HISS predicts that an atomically thin sheet of Ta2BSe2 in R-3m, No. 166 (3L) has a calculated energy band gap of 0.00 eV.

r2SCAN+rVV10 predicts that Pb substituting for Ge in Sc4GeS2 in P21/m (1 in 4) has an average DOS within approximately ±0.4 eV of the Fermi level of 0.601 states/eV per atom.

SOGGA gives iridium at the platinum position in Ca2RhPt3 in R-3m, No. 166 (substitution level 1/12) a substitutional energy of 0.72 eV.

DFT (PBEsol) predicts that the (11-20) facet of Pd3AuSn6 in R-3m, No. 166 (4.4 Å thin film) has an average DOS within approximately ±0.2 eV of the Fermi level of 0.523 states/eV per atom.

optB88-vdW gives the (111) facet of SrTl3 in Pm-3m, No. 221 (11.3 Å thin film) (remark: doubtful: the cells may differ in a second way, such as a distortion that only some of them made, so their differences needn't come from the stated change) an average DOS within approximately ±0.2 eV of the Fermi level of 0.826 states/eV per atom.

DFT (PBEsol) predicts that a neutral missing scandium atom in Mg2ScSn in P4/mmm, No. 123 (32 atoms per supercell) has an average DOS within approximately ±0.4 eV of the Fermi level of 0.393 states/eV per atom.

r2SCAN+D3(BJ)-ATM predicts that Ti4Cu5Ag in Cmmm, No. 65 has an average DOS within approximately ±0.4 eV of the Fermi level of 0.634 states/eV per atom, a degree of spin polarisation around E_F of 1.76 % and a largest atomic spin magnetic moment of 0.567 μ_B.

HSEsol gives the (101) surface of Sc2PdCu2 in P4/mbm (12.3 Å film) (remark: doubtful: it includes the strain energy of another functional's geometry) a surface energy σ of 1.38 J/m^2.

HSE03 predicts that Y6PtTe3S2 in C2/m, No. 12 has an average DOS within approximately ±0.4 eV of the Fermi level of 0.371 states/eV per atom.

r2SCAN meta-GGA gives the (10-11) facet of Ni2AuSn4 in R-3m, No. 166 (7.2 Å thin film) an average DOS within approximately ±0.2 eV of the Fermi level of 0.402 states/eV per atom.

BEEF-vdW predicts that the (001) facet of Sc4AsSe4 in I4/m, No. 87 (10.8 Å thin film) has an electron work function of 4.07 eV.

r2SCAN meta-GGA gives the (110) facet of NbVMo3 in Cmcm, No. 63 (8.5 Å thin film) a mean NN distance of 2.557 Å, a slab thickness between the outermost nuclei of 7.651 Å and a minimum distance between any two atoms of 2.446 Å.

r2SCAN meta-GGA predicts that Si substituting for Sn in δ-AuSn in P63/mmc (4.17% Si) (remark: doubtful) has an average DOS within approximately ±0.4 eV of the Fermi level of 0.407 states/eV per atom.

vdW-DF2 predicts that Ir4Rh3 in I4/mmm has an average DOS within approximately ±0.2 eV of the Fermi level of 1.031 states/eV per atom.

r2SCAN meta-GGA predicts that the (101) facet of Sc5Au4In in P4/mmm, No. 123 (9.9 Å thin film) has a surface energy σ of 1.47 J/m^2.

HSE06 hybrid DFT gives the (100) facet of LaSeCl in Pnma, No. 62 (11.3 Å thin film) an ionization energy of 6.30 eV.

DFT (PBEsol) gives strontium at the lanthanum position in LaPt2B in P3212, No. 153 (substitution level 1/9) a substitutional energy of 0.62 eV.

DFT (PBEsol) gives a (110)-oriented slab of RhCu4Al5 (approximately 9 Å thick, {310} in cubic notation) a calculated energy band gap of 0.00 eV.

r2SCAN meta-GGA predicts that a neutral beryllium antisite on the molybdenum site in Be12Mo in I4/mmm, No. 139 (52 atoms per supercell) has an average DOS within approximately ±0.4 eV of the Fermi level of 0.147 states/eV per atom.

r2SCAN meta-GGA predicts that Y2Au2Pb in P42/mnm, No. 136 has an E_f of -0.90 eV per atom.

SCAN+rVV10 gives the (100) surface of BiGaO3 in Pnma (8.4 Å film) (remark: doubtful: it includes the strain energy of another functional's geometry) a surface energy σ of 1.08 J/m^2.

HSE06 hybrid DFT predicts that the (100) surface of In2Al3Sb5 in I-4m2 (4.5 Å film) has a surface energy σ of 0.44 J/m^2.

r2SCAN meta-GGA predicts that a neutral niobium antisite on the antimony site in Nb5Ga2Sb in I4/mcm, No. 140 (32 atoms per supercell) has an average outward displacement of the defect's nearest neighbors of -0.038 Å and a maximum host-atom displacement Δr_max of 0.059 Å.

DFT-LDA gives the (110) facet of Zr4Ta2C5 in C2/m, No. 12 (9.3 Å thin film) an electron work function of 2.40 eV.